compound  space group  system  theory  remark  result
amorphous 2:1:1 indium-gallium-zinc oxide  -  O atom (neighbours In at 2.11 Å (which has 5 O), In at 2.12 Å (6 O), In at 2.21 Å (5 O), In at 2.32 Å (6 O)), non-defective cell, melt-quench realization 4  r2SCAN meta-GGA  not checked against measurements; a learned potential made the glass  initial-state contribution to the O 1s binding energy shift from the average over O atoms in the defect-free film 0.20 eV
dissociation of MnCl(CO)₂ into Mn(CO)₂ and Cl in the gas phase  -  -  ωB97M-V//ωB97X-D3(BJ)  not checked against measurements  0 K bond dissociation energy 4.52 eV
hydroxylated monoclinic HfO2(-111), with 2.3 terminal OH and 2.3 bridging OH per nm²  -  surface O atom (bonded to 3 Hf, and to Hf of the adsorbate; 1.2 Å below the adsorbate-free surface's top heavy atom) beside the adsorbed product of the step O-Hf(NEtMe)3* + O3 → O-Hf(NEtMe)2(NMeCHMe-OOOH)* (earlier: Hf(NEtMe)4 binds at O-H and loses NEtMe as HNEtMe), coverage 0.76 per nm²  r2SCAN on r2SCAN+rVV10 geometries  the product may have lower forms  net Bader charge of the oxygen atom in the ground state -1.37 e; Bader charge on O in the core-hole state, including the charge of the hole -0.84 e
Si₄₄N₆₂H₂₆ model of a-SiN:H with 20% hydrogen content  -  one CH4 molecule, site of lowest insertion energy in one supercell, nearest atom of the unperturbed glass 2.1 Å from its center, tightest contact H–H 1.76 Å  r2SCAN on r2SCAN+rVV10 geometries  not checked against measurements; the glass is a bond-switching model  gas insertion energy E_ins (w.r.t. the free gas, negative for binding) 0.62 eV
Ge-doped 4H-SiC (P6₃mc, 3.0×10²¹ cm⁻³, 6.25% of Si sites substituted)  -  ordered neutral h-site dopants, 4 C neighbors, undoped-host lattice (r2SCAN), site sym. 3m, w/o SOC  r2SCAN meta-GGA  not checked against measurements; another form is close in energy, and other methods may prefer it  cell volume times rms matrix element of the dopant potential between conduction states separated by 1.18 Å⁻¹ and lying 0.00 eV from the band edge 10 eV Å³
non-crystalline Si₃N₄ with 4.3 surface NH₂ and 4.3 surface NH per square nanometer  -  3-hexyne adsorbed, 1.16 nm² periodic slab model  r2SCAN+rVV10  not checked against measurements; one patch of a glass that a learned potential made; the slab has a lower form  molecular E_ads, negative for exothermic adsorption -0.74 eV
freestanding AlN thin film with (112̄0) orientation and 10 cation layers derived from the wurtzite structure (P63mc)  -  +2% equibiaxial strain, adsorbate-free  r2SCAN+rVV10  not checked against measurements  surface energy σ (mean of both faces, relative to the equally strained crystal) 2.59 J/m2; energy relative to the bulk wurtzite (P63mc) phase without strain 471.3 meV per cation; energy of the equally strained crystal that it was cut from relative to the bulk wurtzite (P63mc) phase without strain 22.2 meV per cation; absolute difference in E_vac between the top and bottom surfaces 0.00 eV
diamond cubic elemental silicon  Fd3̄m, cubic  complex formed by a zinc substitutional and interstitial iron, charge 0, spin 2, about Cs symmetry, nucleus: Si with 4 Si at 2.34 to 2.41 Å and 1 Fe at 2.48 Å, 2.48 Å from the atom with the most spin, mean of 2 alike  r2SCAN on HSE06 geometries  -  local spin population from Voronoi analysis 0.051 electrons
W at the Σ5 (310)[001] symmetric tilt grain boundary in bcc Mo  -  one solute atom per 0.78 nm²  r2SCAN meta-GGA  only its sign was checked against measurements  ΔW_sep per solute atom (Rice-Wang), solute at the most stable site of either fracture surface, negative for embrittlement -0.02 eV; W_sep(segregated) − W_sep(clean), solute at the lowest-energy site on either fracture surface 0.00 J/m2
the aqueous equilibrium [Ag(C6H5N3)(H2O)3]⁺ ⇌ [Ag(C6H4N3)(H2O)] + 2 H2O + H⁺  -  ligand, in any protonation state: benzotriazole  ωB97M-V/SMD//B3LYP-D4 with 12 explicit outer waters  this method missed its lab check; the method's mean absolute error on like measurements is 1.6 log units  −log₁₀ Ka (T = 25 °C) 5.8; standard reaction Gibbs energy at 25 °C 33.0 kJ/mol
otherwise H-covered 4H-SiC(000-1) with bilayer steps  -  reaction CH3* → CH2* + H* (decomposition of an adsorbed fragment; the group's H moves to a surface Si atom that is two bonds from its site) at two neighbouring atoms of a step's edge (Si-CH3 and bare Si), 2.62 nm² cell  transition-state theory on ωB97M-V//r2SCAN+rVV10 with a CCSD(T) cluster correction  r2SCAN+rVV10 missed its lab check on barriers  lg(k/s⁻¹) at 1100 °C 7.8; lg(k/s⁻¹) at 1350 °C 8.6; lg(k/s⁻¹) at 1600 °C 9.2
clean RuAl(110) surface after uptake of 8.0 Br atoms/nm²  -  removal of one surface atom as RuBr4(g), in-plane supercell area: 1.00 nm2  RPBE//r2SCAN+rVV10  not checked against measurements; an upper bound; r2SCAN+rVV10's magnetism here may be an artefact  ΔE_removal at the most favorable site found, with any ligands drawn from the surface 4.50 eV
a-InGaZnO₄ (cooling rate 3 K/ps)  -  Zn atom (neighbours O at 1.93, 1.99, 2.02 and 2.03 Å; nearest metal Zn at 3.03 Å; 2.16 Å from the defect) at an O vacancy (charge +2; the missing O was bonded to 2 Ga and 2 Zn; nearest metals Ga at 2.1 Å, Zn at 2.2 Å, Zn at 2.3 Å, Ga at 2.3 Å and In at 3.4 Å)  HSE06 ΔSCF on r2SCAN geometries  not checked against measurements; a learned potential made the glass; without the cell's charged background, about 0.2 eV higher per unit of positive charge  Zn 2p BE shift vs. mean Zn BE of the defect-free film 0.30 eV
diffusion of the Al self-interstitial in bulk Al3Sc  -  -  rev-vdW-DF2  the same calculation in r2SCAN missed its lab check  migration energy 0.05 eV
amorphous 5:1:6 indium-gallium-zinc oxide  -  O atom (bonded to 3 In and 1 Ga; 3.44 Å from the defect) at interstitial H (charge +1; as a hydroxyl; nearest metals Zn at 2.2 Å, Zn at 2.3 Å, Zn at 2.4 Å, In at 2.8 Å and In at 2.9 Å)  r2SCAN meta-GGA  not checked against measurements; a learned potential made the glass; without the cell's charged background, about 0.2 eV higher per unit of positive charge; with the core hole its sign may differ  initial-state contribution to the O 1s binding energy shift from the average over O atoms in the defect-free film 0.57 eV; change in the atom's initial-state O 1s binding energy on introducing the defect -0.05 eV
the reaction CH3CHCH* → CH3CCH* + H* on W(110)  -  -  optB88-vdW//rev-vdW-DF2  not checked against measurements  reaction energy at infinite separation of the adsorbed species -1.31 eV